Computed values

Task: estimate the scalar-relativistic r2SCAN result for an isolated pair of neutral Be and Co atoms (lowest electronic state found, classical scattering by the repulsive part of the potential, Be striking Co at rest, by laboratory energy) (remark: not checked against measurements).
Answer: nuclear stopping cross section (at 115 eV) 42.5 eV Å², nuclear stopping cross section (at 346 eV) 69.5 eV Å², nuclear stopping cross section (at 1153 eV) 97.9 eV Å² and nuclear stopping cross section (at 3459 eV) 117 eV Å²

Q: What does rev-vdW-DF2//r2SCAN+rVV10 give for the reaction [C2H3O2]* + Hf(MeCp)2Me2 → Me* + [C2H3O2]Hf(MeCp)2Me (Hf(MeCp)2Me2 = dimethylbis(methylcyclopentadienyl)hafnium) at a full inhibitor layer of acetic acid (bound by AcOH + NH2* → C2H3O2* + NH3; 4.3 per nm²), less one molecule per cell, on non-crystalline Si3N4 with 4.3 surface NH2 and 4.3 surface NH per square nanometer (lateral cell area: 1.16 nm²) (remark: not checked against measurements; crowded by its periodic images; from a constrained structure, not a true saddle; its edge-sharing tetrahedra may be unusually reactive; one patch of a glass that a learned potential made; the slab has a lower form)?
A: The activation barrier (from the adsorbed state) is 1.70 eV.

Q: What does r2SCAN+rVV10 give for the 180° domain wall on the (10-10) plane in wurtzite Al0.583Lu0.417N (zigzag IDB* wall, 1 random configuration, cell size 216 sites) (remark: not checked against measurements)?
A: The wall energy is 169 mJ/m² and the mean barrier for the wall to move one step, held flat is 282 mJ/m².

Task: estimate the DFT-r2SCAN result for a V_Zr center in monoclinic zirconium(IV) oxide in #14 (spin-polarized, total moment 0 μB at charge state -2 and 1 μB at charge state -3, not the lowest-energy structure but a metastable one at charge state -3) (remark: one charge is never the lowest (negative U)).
Answer: mass-weighted displacement ΔQ between the charge states (-2/-3) 6.98 amu^½ Å and largest displacement of an atom between the charge states (-2/-3) 1.16 Å

Q: What does PW6B95-D3(BJ)//ωB97X-D3(BJ) give for the gas-phase ligand-exchange reaction NbI5 + AlCl3 → NbClI4 + AlCl2I (remark: not checked against measurements)?
A: The reaction enthalpy at 298 K is 7.2 kJ/mol.

Q: What does r2SCAN on r2SCAN+rVV10 geometries give for a polar o-phase (Pca21) HfO2 (101) film with 8 layers of metal ions and vacuum on both sides (polar axis along c, 1 × (O → 2 Cl) per face per 36 Å² cell, face polarity as cut) (remark: not checked against measurements)?
A: The energy of the crystal that it was cut from relative to the bulk monoclinic (P21/c) phase is 61.7 meV per cation.

Q: What does HSE06+rVV10 on r2SCAN+rVV10 geometries give for one Pb atom on free-standing monolayer 1H-MoS2 with a 21.8° tilt boundary of pentagons and heptagons, with S-S bonds (remark: not checked against measurements)?
A: The barrier to pass through the sheet from where it lands is 2.59 eV.

Task: estimate the r2SCAN-D4/SMD//B3LYP-D4 with no outer waters result for the aqueous half-reaction [VO2F2]⁻ + H2O + H⁺ + e⁻ ⇌ [VOF2(OH)(H2O)]⁻ (remark: the same calculation in ωB97M-V/SMD missed its lab check; the method's mean absolute error on like measurements is 0.26 V).
Answer: standard reduction potential vs SHE -0.04 V

Q: What does HSE06-D3//r2SCAN+rVV10 give for adsorbed HfBr4 on amorphous Al2O3 at an OH coverage of 7.2 groups per nm² (non-dissociative adsorption, θ = 0.90 nm⁻²) (remark: not checked against measurements; one small patch, and a learned potential made the glass; the surface is metastable, as it has a lower form; a bond of the surface opens)?
A: The adsorption energy (negative if bound) is -2.76 eV.

Task: estimate the r2SCAN+rVV10 result for a C atom (bonded to 3 H and C; one of 3 alike) of intact adsorbed AlEt3 on Ru(0001), with a quarter layer of O in hcp hollows (2×2) (coverage 0.99 per nm²).
Answer: shortest bond length C-H 1.09 Å, longest bond length C-H 1.14 Å, bond length C-C 1.52 Å and height above the adsorbate-free surface's top heavy atom 1.7 Å

Task: estimate the optB88-vdW//rev-vdW-DF2 result for the reaction Mo(HN(CH3)2)N* → MoN* + HN(CH3)2* on Mo/N-terminated β-Mo2N(001) (remark: the same calculation in rev-vdW-DF2 missed its lab check; the program warned about an electronic state).
Answer: activation barrier from the adsorbed reactant 1.12 eV

Q: What does ωB97X-D3(BJ) give for gaseous Mo(PhEt)2 (name: bis(ethylbenzene)molybdenum)?
A: The zero-point energy is 8.686 eV.

Q: What does rev-vdW-DF2 give for CH2CH(ads) on Ir(111) (remark: some starts fell apart, so it may be short-lived)?
A: The shortest bond from adsorbate C to surface Ir is 2.09 Å, the C-H bond length within the adsorbate is 1.10 Å and the C-C bond length within the adsorbate is 1.48 Å.

Q: What does r2SCAN+rVV10 give for pseudomorphic Pd on Cu(100) (3 monolayers)?
A: The work function is 5.30 eV, the shortest distance from the first layer to substrate Cu is 2.64 Å, the Bader charge per atom of the first layer is -0.11 e, the magnitude of the top layer's Hirshfeld spin moment per atom is 0.00 μB and the top layer's d-band centre relative to the Fermi level is -2.08 eV.

Q: What does rev-vdW-DF2//r2SCAN+rVV10 give for the etch step H2O2(g) → H2O (near the surface, with no covalent bond to it) + O (on its neighbour Si and a further Si), with the surface's Si-Si parted (the first reaction of H2O2 near the Ge-Si back bond of (*Si)2(*SiH)GeH) on Si0.5Ge0.5(100)-(2×1), with one H on each dimer atom (at a site where one Si atom starts bonded to Si at 2.35, Ge at 2.38, Ge at 2.40, Ge at 2.41 Å, 1.22 nm² cell) (remark: not checked against measurements; one random arrangement of the alloy)?
A: The adsorption energy before reaction (negative if bound) is -0.27 eV and the reaction energy (from the separated reactants to the product) is -4.76 eV.

Task: estimate the HSE06 on r2SCAN+rVV10 geometries result for monoclinic HfO2 (P21/c) alloyed with Ti at 18.8% of the metal sites (fully relaxed Hf26Ti6O64 supercell, one special quasi-random structure) (remark: not checked against measurements).
Answer: calculated band gap (counting any defect levels) 4.50 eV